- hexagonal Co₃Rh(0001) (No. 194), 8.1 Å thick layer: HSE06 computed E_gap 0.00 eV
- cubic RhMoTaTi(110) (No. 216), 4.4 Å thick layer: HSEsol+SOC computed E_gap 0.00 eV